Calculated properties

1. Li4MgP2 [R-3m, no. 166]: DFT-r2SCAN formation energy -0.8 eV/atom
2. Ca2GeSiN4 [I-4, no. 82]: an optimally tuned hybrid (PBE-based, with a spin-orbit correction) calculated lowest direct band gap minus fundamental band gap from the optimally tuned hybrid 0.00 eV
3. Be2CrF6 [I4/m]: r2SCAN+U formation energy -3.2 eV/atom
4. ZnCo3O4 [Pm]: r2SCAN+U ρ 5.33 g/cm3, energy relative to competing phases 3 meV per atom